First-principles data

compound  symmetry  theory  result
Cs2LaBiTe4  R-3m, rhombohedral  HSE06+D3  volume 39 Å³ per atom
Si2O2NF  P21  optB86b-vdW  net magnetic moment 0.0 μB per atom
Na2RuTaO6  R3, rhombohedral  DFT (r2SCAN)  volume 13 Å³ per atom
AgCrF5  C2/c, monoclinic  DFT (r2SCAN)  largest atomic moment 2.40 μB; magnetisation 0.50 T